Calculated properties

At the r2SCAN on r2SCAN+rVV10 geometries level, a C atom (bonded to H and 2 C, and to Si of the surface; one of 2 alike) of intact adsorbed pyrrole on clean Si(100)-p(2×2) with buckled dimers (0.85 nm⁻² coverage) shows a Bader charge of C (ground state) of -0.60 e, a Bader charge of C (with the core hole, counting its charge) of -1.22 e and an adsorbate's gain of Bader electrons with the core hole (which overstates the charge transfer) of 0.52.
According to DFT-r2SCAN, the C<sub>S</sub>–V<sub>W</sub> center in 2H-WS<sub>2</sub> (2H polytype, at the measured lattice, charge 0, atom: C with 3 S at 1.79 to 1.81 Å and 2 W at 2.21 to 2.62 Å, part of the defect) has a Bader charge of C (ground state) of -0.57 e.
At the DFT-r2SCAN level, the C<sub>O</sub>–F<sub>O</sub> center in monoclinic Ga<sub>2</sub>O<sub>3</sub> (charge +1, on the O site with 3 Ga at 1.84 to 1.94 Å, atom: C with 1 O at 1.62 Å and 3 Ga at 1.93 to 1.95 Å, part of the defect) shows a Bader charge of C (ground state) of -0.77 e.
At the r2SCAN on r2SCAN+rVV10 geometries level, a C atom (bonded to O, and to Ni of the surface) of intact adsorbed CO on clean NiSi(010) (Pnma setting, b the shortest axis) (0.89 nm⁻² coverage) (remark: the thin slab distorts; the surface is metastable, as it has a lower form) shows a Bader charge of C (ground state) of 0.97 e, a Bader charge of C (with the core hole, counting its charge) of 0.31 e and an adsorbate's gain of Bader electrons with the core hole (which overstates the charge transfer) of 1.06.
At the r2SCAN on r2SCAN+rVV10 geometries level, a C atom (bonded to 3 H and N; one of 2 alike) of intact adsorbed 1,3-dimethylimidazol-2-ylidene on amorphous SiO<sub>2</sub> surface at a coverage of 4.1 OH per nm² (0.69 nm⁻² coverage) (remark: one small patch, and a learned potential made the glass; the surface is metastable, as it has a lower form; at best metastable, as a reacted form is lower) shows a Bader charge of C (ground state) of 0.35 e, a Bader charge of C (with the core hole, counting its charge) of -0.75 e, an adsorbate's gain of Bader electrons with the core hole (which overstates the charge transfer) of 0.08 and a range of the initial-state C 1s shifts over the like atoms (highest less lowest) of 0.18 eV.
According to r2SCAN on r2SCAN+rVV10 geometries, a C atom (in C2F3O; bonded to 3 F and C) of reacted CF3COOH (split into OH (on Co and Si) and C2F3O (on Co and Si)) on CoSi<sub>2</sub>(111) without adsorbates, its outer trilayer consisting of one Co plane between two Si planes (0.91 nm⁻² coverage) (remark: other products may be lower) has a Bader charge of C (ground state) of 1.87 e, a Bader charge of C (with the core hole, counting its charge) of 0.85 e and an adsorbate's gain of Bader electrons with the core hole (which overstates the charge transfer) of 0.72.
At the r2SCAN on r2SCAN+rVV10 geometries level, a C atom (bonded to 3 H and N; one of 2 alike) of intact adsorbed HNMe2 on Ru(0001) slab with an ordered (2×2) overlayer of O adatoms in threefold hcp positions (¼ monolayer) (0.99 nm⁻² coverage) shows a Bader charge of C (ground state) of 0.28 e, a Bader charge of C (with the core hole, counting its charge) of -0.81 e and an adsorbate's gain of Bader electrons with the core hole (which overstates the charge transfer) of 0.31.
According to r2SCAN on r2SCAN+rVV10 geometries, a C atom (in C10H9Ru; bonded to 2 C and Ru, and to 3 Co of the surface) of reacted RuCp2 (split into C10H9Ru (on Co) and H (on Co)) on bare (0001)-oriented cobalt surface (1.19 nm⁻² coverage) (remark: other products may be lower) has a Bader charge of C (ground state) of -0.46 e, a Bader charge of C (with the core hole, counting its charge) of -1.15 e and an adsorbate's gain of Bader electrons with the core hole (which overstates the charge transfer) of 0.71.
At the r2SCAN on r2SCAN+rVV10 geometries level, a C atom (bonded to 2 H, N and C; one of 4 alike) of intact adsorbed SiH2(NEt2)2 on clean α-Al<sub>2</sub>O<sub>3</sub>(0001) (0.73 nm⁻² coverage) (remark: partly dissociated, with a bond stretched by over 18%) shows a Bader charge of C (ground state) of 0.30 e, a Bader charge of C (with the core hole, counting its charge) of -0.76 e and an adsorbate's gain of Bader electrons with the core hole (which overstates the charge transfer) of 0.11.
According to r2SCAN on r2SCAN+rVV10 geometries, a C atom (in C3H9Si; bonded to 3 H and Si; C-Si 1.87 Å) of the adsorbed product of the step SiMe3(NMe2) → SiMe3* + NMe2* on clean β-Si<sub>3</sub>N<sub>4</sub>(0001) slab (0.67 nm⁻² coverage) (remark: the surface is metastable, as it has a lower form; the product may have lower forms) has a Bader charge of C (ground state) of -0.72 e, a Bader charge of C (with the core hole, counting its charge) of -1.40 e and an adsorbate's gain of Bader electrons with the core hole (which overstates the charge transfer) of 0.17.
According to r2SCAN on r2SCAN+rVV10 geometries, a C atom (bonded to 3 H and C; one of 3 alike) of intact adsorbed tBuCOOH on bare Cu(111) (coverage 1.14 per nm²) has a Bader charge of C (ground state) of -0.04 e and a range of the initial-state C 1s shifts over the like atoms (highest less lowest) of 0.23 eV.
According to DFT-r2SCAN, the Si<sub>C</sub>–V<sub>C</sub> center in 4H-SiC (polytype 4H, defect charge 0, on two C sites with C–Si distances of 1.89 Å (×4) and 1.88–1.90 Å (×4), respectively) (remark: leaves out electrons in basins with no nucleus) has a Bader charge of C (mean over 2 atoms 3.3 Å from the defect's centre) of -2.65 e, a Bader charge of Si (one atom 3.5 Å from the defect's centre) of 1.88 e, a Bader charge of C (one atom 4.0 Å from the defect's centre) of -2.74 e and a Bader charge of C (one atom 4.4 Å from the defect's centre) of -2.65 e.
At the r2SCAN on r2SCAN+rVV10 geometries level, a C atom (in C12H15Ru; bonded to H, 2 C and Ru; one of 7 alike) of reacted (benzene)(1,3-cyclohexadiene)ruthenium (turned into C12H15Ru (with H from the slab, on Si)) on Si<sub>0.5</sub>Ge<sub>0.5</sub>(100)-2×1 with 1 ML of H (one on every dimer atom) (0.82 nm⁻² coverage) (remark: one random arrangement of the alloy; other products may be lower) shows a Bader charge of C (ground state) of -0.22 e, a Bader charge of C (with the core hole, counting its charge) of -1.25 e, an adsorbate's gain of Bader electrons with the core hole (which overstates the charge transfer) of 0.26 and a range of the initial-state C 1s shifts over the like atoms (highest less lowest) of 0.60 eV.
At the r2SCAN on r2SCAN+rVV10 geometries level, a C atom (bonded to F and 2 C, and to Ga of the surface) of intact adsorbed hexafluorobutadiene on clean surface of InGaZnO<sub>4</sub> in the amorphous phase (0.86 nm⁻² coverage) (remark: one small patch, and a learned potential made the glass; a bond of the surface opens) shows a Bader charge of C (ground state) of 0.33 e, a Bader charge of C (with the core hole, counting its charge) of -0.45 e and an adsorbate's gain of Bader electrons with the core hole (which overstates the charge transfer) of 0.57.
At the r2SCAN on r2SCAN+rVV10 geometries level, a C atom (in C3H9Si; bonded to 3 H and Si; one of 3 alike) of reacted SiMe3(OEt) (split into C3H9Si (on O) and C2H5O (on Mo)) on (110) surface of molybdenum with a 2×1 superstructure of oxygen in threefold hollows at half-monolayer coverage (0.89 nm⁻² coverage) (remark: other products may be lower) shows a Bader charge of C (ground state) of -0.75 e, a Bader charge of C (with the core hole, counting its charge) of -1.43 e, an adsorbate's gain of Bader electrons with the core hole (which overstates the charge transfer) of 0.26 and a range of the initial-state C 1s shifts over the like atoms (highest less lowest) of 0.09 eV.
According to r2SCAN on r2SCAN+rVV10 geometries, a C atom (in C3H9Si; bonded to 3 H and Si; one of 3 alike) of the adsorbed product of the step SiMe3(NMe2) → SiMe3* + NMe2* on bare Ge(100), with buckled dimers (p(2×2)) (coverage 0.78 per nm²) (remark: the product may have lower forms) has a Bader charge of C (ground state) of -0.65 e, a Bader charge of C (with the core hole, counting its charge) of -1.40 e, an adsorbate's gain of Bader electrons with the core hole (which overstates the charge transfer) of 0.31 and a range of the initial-state C 1s shifts over the like atoms (highest less lowest) of 0.11 eV.
According to r2SCAN on r2SCAN+rVV10 geometries, a C atom (in C9H15Pt; bonded to H, 2 C and Pt, and to Ir of the surface; one of 2 alike) of the adsorbed product of the step Pt(MeCp)Me3 → C9H15Pt* + H* (Pt(MeCp)Me3 dissociates at a C-H bond of the ring's methyl) on bare Ir(111) (coverage 0.98 per nm²) (remark: the product may have lower forms) has a Bader charge of C (ground state) of -0.16 e, a Bader charge of C (with the core hole, counting its charge) of -1.20 e and an adsorbate's gain of Bader electrons with the core hole (which overstates the charge transfer) of 0.76.
At the r2SCAN on r2SCAN+rVV10 geometries level, a C atom (in CH3O3S; bonded to 3 H and S) of the adsorbed product of the step OH* + MeSO3H → O3SMe* + H2O on hydroxylated hexagonal La2O3(0001), with 10.0 OH per nm² (coverage 0.83 per nm²) (remark: one of several forms of this termination; the surface is metastable, as it has a lower form; the product may have lower forms; a little less sure, as it converged slowly) shows a Bader charge of C (with the core hole, counting its charge) of -1.20 e and an adsorbate's gain of Bader electrons with the core hole (which overstates the charge transfer) of 0.09.
According to r2SCAN on r2SCAN+rVV10 geometries, a C atom (bonded to 3 H and Si; one of 2 alike) of gaseous dichlorodimethylsilane (SiMe2Cl2) (molecule in vacuo) has a Bader charge of C (ground state) of -0.69 e and a Bader charge of C (with the core hole, counting its charge) of -1.41 e.
According to r2SCAN on r2SCAN+rVV10 geometries, a C atom (in C6H16HfN2; bonded to 2 H, N and C; one of 2 alike) of the adsorbed product of the step O-H* + O-Hf(NEtMe)3* → (O)2Hf(NEtMe)2* + HNEtMe (earlier: Hf(NEtMe)4 binds at O-H and loses NEtMe as HNEtMe) on hydroxylated monoclinic HfO2(001), with 7.6 bridging OH per nm² (coverage 0.95 per nm²) (remark: the product may have lower forms) has a Bader charge of C (ground state) of 0.42 e, a Bader charge of C (with the core hole, counting its charge) of -0.74 e and an adsorbate's gain of Bader electrons with the core hole (which overstates the charge transfer) of 0.17.
At the r2SCAN on r2SCAN+rVV10 geometries level, a C atom (bonded to 2 H, O and C) of intact adsorbed EtOH on clean (110)-oriented NiAl surface (1.08 nm⁻² coverage) shows a Bader charge of C (ground state) of 0.43 e.
At the r2SCAN on r2SCAN+rVV10 geometries level, a C atom (bonded to 3 H and Ga) of gaseous methylgallium (GaMe) (molecule in vacuo) shows a Bader charge of C (ground state) of -0.49 e and a Bader charge of C (with the core hole, counting its charge) of -1.25 e.
At the r2SCAN on r2SCAN+rVV10 geometries level, a C atom (bonded to 3 C and Mn) of gaseous tricarbonyl(methylcyclopentadienyl)manganese (Mn(MeCp)(CO)3) (molecule in vacuo) shows a Bader charge of C (ground state) of -0.17 e and a Bader charge of C (with the core hole, counting its charge) of -1.23 e.
According to r2SCAN on r2SCAN+rVV10 geometries, a surface C atom (bonded to 3 C; level with the surface's top heavy atom; one of 16 alike) of bare diamond(100), with symmetric dimers (2×1) has a Bader charge of C (ground state) of -0.03 e.
At the r2SCAN on r2SCAN+rVV10 geometries level, a C atom (in C6H15O3Si; bonded to 2 H, O and C; C-O 1.44 Å, C-C 1.51 Å; one of 2 alike) of reacted Si(OEt)4 (split into C6H15O3Si (on W) and C2H5O (on W)) on bare (110)-oriented tungsten surface (0.88 nm⁻² coverage) (remark: other products may be lower) shows a Bader charge of C (ground state) of 0.45 e, a Bader charge of C (with the core hole, counting its charge) of -0.60 e and an adsorbate's gain of Bader electrons with the core hole (which overstates the charge transfer) of 0.54.
According to r2SCAN on r2SCAN+rVV10 geometries, a C atom (in C6H18N3Si; bonded to 3 H and N; C-N 1.45 Å) of reacted SiH(NMe2)3 (split into C6H18N3Si (on Rh) and H (on Rh)) on bare (111)-oriented rhodium surface (1.01 nm⁻² coverage) (remark: other products may be lower) has a Bader charge of C (ground state) of 0.33 e.
According to r2SCAN on r2SCAN+rVV10 geometries, a C atom (in CHO2; bonded to H and 2 O) of reacted HCOOH (split into CHO2 (on Zn) and H (on O)) on fluorinated wurtzite ZnO(10-10), with 11.9 F per nm² (coverage 0.75 per nm²) (remark: the surface is metastable, as it has a lower form; other products may be lower; less sure, as electrons probably drifted into a level that the hole pulls down) has a Bader charge of C (with the core hole, counting its charge) of 0.52 e and an adsorbate's gain of Bader electrons with the core hole (which overstates the charge transfer) of 0.29.
According to r2SCAN on r2SCAN+rVV10 geometries, a C atom (bonded to 3 H and C) of intact adsorbed acetic acid on clean (100)-oriented TiN surface (0.86 nm⁻² coverage) (remark: the hole is probably overscreened in this small cell; a charge-transfer final state, so the main line may lie higher) has a Bader charge of C (with the core hole, counting its charge) of -1.17 e and an adsorbate's gain of Bader electrons with the core hole (which overstates the charge transfer) of 0.83.
At the r2SCAN on r2SCAN+rVV10 geometries level, a C atom (bonded to 2 O and C, and to N of the surface) of intact adsorbed acetic acid on clean (10-10)-oriented GaN surface (1.01 nm⁻² coverage) (remark: at best metastable, as a reacted form is lower) shows a Bader charge of C (ground state) of 1.34 e, a Bader charge of C (with the core hole, counting its charge) of 0.23 e and an adsorbate's gain of Bader electrons with the core hole (which overstates the charge transfer) of 0.64.
At the r2SCAN on r2SCAN+rVV10 geometries level, a C atom (in C4H4S; bonded to H, C and S, and to Al and Ru of the surface) of reacted thiophene (rearranged) on clean (110)-oriented RuAl surface (1.00 nm⁻² coverage) (remark: other products may be lower) shows a Bader charge of C (ground state) of -0.56 e, a Bader charge of C (with the core hole, counting its charge) of -1.22 e and an adsorbate's gain of Bader electrons with the core hole (which overstates the charge transfer) of 0.87.
According to DFT-r2SCAN, an additional C atom in a-TiSi (in one cell, at the highest saddle of the easiest endless path, with nearby atoms Si 1.80, Ti 1.99, Ti 2.12, Ti 2.15 Å away) (remark: a learned potential made the glass) has a Bader charge of C of -2.06 e, a rough partial volume of C of 7.7 Å³ and a largest displacement of a host atom (one of Si) of 0.56 Å.
According to r2SCAN on r2SCAN+rVV10 geometries, a C atom (in C9H21O6Ti; bonded to H, O and 2 C; one of 2 alike) of the adsorbed product of the step O-Ti(OiPr)3* + O3 → O-Ti(OiPr)2(OCMe2-OOOH)* (earlier: Ti(OiPr)4 binds at O-H and loses OiPr as iPrOH) on hydroxylated anatase TiO<sub>2</sub>(001) at a terminal OH coverage of 4.7 nm⁻² (0.78 nm⁻² coverage) (remark: the real surface's full reconstruction is left out; the product may have lower forms) has a Bader charge of C (ground state) of 0.55 e, a Bader charge of C (with the core hole, counting its charge) of -0.52 e, an adsorbate's gain of Bader electrons with the core hole (which overstates the charge transfer) of 0.14 and a range of the initial-state C 1s shifts over the like atoms (highest less lowest) of 0.20 eV.